DFT results

Ta2Sr6O11 (No. 1) by DFT-r2SCAN => frequency of the most intense IR-active phonon 315 cm-1, integrated molar absorption coefficient of the strongest IR band 1631 km/mol, total infrared absorption intensity 15063 km/mol, maximum polar LO phonon wavenumber 801 cm-1
Cu2TiSe3 (C2/m) by DFT-r2SCAN => frequency of the most intense IR-active phonon 198 cm-1, integrated molar absorption coefficient of the strongest IR band 704 km/mol, total infrared absorption intensity 1633 km/mol, maximum polar LO phonon wavenumber 328 cm-1
Zn3SeS2 (No. 9) by DFT-r2SCAN => frequency of the most intense IR-active phonon 277 cm-1, integrated molar absorption coefficient of the strongest IR band 328 km/mol, total infrared absorption intensity 1476 km/mol, maximum polar LO phonon wavenumber 337 cm-1
rhombohedral samarium oxyfluoride by DFT-r2SCAN => frequency of the most intense IR-active phonon 402 cm-1, integrated molar absorption coefficient of the strongest IR band 581 km/mol, total infrared absorption intensity 1620 km/mol, maximum polar LO phonon wavenumber 566 cm-1
AlTlSe2 (No. 140) by r2SCAN+rVV10 and r2SCAN => frequency of the most intense IR-active phonon 325 cm-1, integrated molar absorption coefficient of the strongest IR band 590 km/mol, total infrared absorption intensity 1189 km/mol, maximum polar LO phonon wavenumber 378 cm-1
calcium titanium silicate (No. 15) by DFT-r2SCAN => frequency of the most intense IR-active phonon 83 cm-1, integrated molar absorption coefficient of the strongest IR band 2003 km/mol, total infrared absorption intensity 11572 km/mol, maximum polar LO phonon wavenumber 1009 cm-1
BaAgP3O9 (P212121) by DFT-r2SCAN => frequency of the most intense IR-active phonon 982 cm-1, integrated molar absorption coefficient of the strongest IR band 1183 km/mol, total infrared absorption intensity 8527 km/mol, maximum polar LO phonon wavenumber 1310 cm-1
Rb4YbI6 (R-3c) by r2SCAN+rVV10 and r2SCAN => frequency of the most intense IR-active phonon 95 cm-1, integrated molar absorption coefficient of the strongest IR band 133 km/mol, total infrared absorption intensity 472 km/mol, maximum polar LO phonon wavenumber 119 cm-1
clinopyroxene ZnCaGe2O6 by DFT-r2SCAN => frequency of the most intense IR-active phonon 319 cm-1, integrated molar absorption coefficient of the strongest IR band 1133 km/mol, total infrared absorption intensity 5916 km/mol, maximum polar LO phonon wavenumber 872 cm-1
β-NiB4O7 by r2SCAN+U and HSE06 => frequency of the most intense IR-active phonon 883 cm-1, integrated molar absorption coefficient of the strongest IR band 2270 km/mol, total infrared absorption intensity 11731 km/mol, maximum polar LO phonon wavenumber 1340 cm-1
Ag2BaTe2 (No. 62) by r2SCAN+rVV10 and r2SCAN => frequency of the most intense IR-active phonon 112 cm-1, integrated molar absorption coefficient of the strongest IR band 174 km/mol, total infrared absorption intensity 544 km/mol, maximum polar LO phonon wavenumber 143 cm-1
scandium carbodiimide (No. 167) by DFT-r2SCAN => frequency of the most intense IR-active phonon 2082 cm-1, integrated molar absorption coefficient of the strongest IR band 14810 km/mol, total infrared absorption intensity 23322 km/mol, maximum polar LO phonon wavenumber 2270 cm-1